Simulation summary

| Compound | Space group | Functional | Thermal expansion coefficient along the c axis at room temperature calculated with r2SCAN [×10⁻⁶ K⁻¹] |
|---|---|---|---|
| scandium bismuth telluride (Sc2BiTe) | P63/mmc, no. 194 | r²SCAN, quasi-harmonic to first order | 13.9 |
| HfTiWAu | P4/nmm | r²SCAN, quasi-harmonic to first order | 15.7 |
| TaNb3Be4B4 | P-6m2 | r²SCAN, quasi-harmonic to first order | 6.2 |
| sodium titanium nitride (NaTi3N4) | R-3m, no. 166 | r²SCAN, quasi-harmonic to first order | 11.5 |
| Ruddlesden-Popper Ba2ZrO4 | - | r²SCAN, quasi-harmonic to first order | 11.8 |
| InAl(BO3)2 | R-3, no. 148 | r²SCAN, quasi-harmonic to first order | 10.4 |